Computed values

Crystal  Space group  Functional  Formation enthalpy [eV atom⁻¹]
CoMnV6  Amm2, orthorhombic  DFT (r2SCAN)  -0.08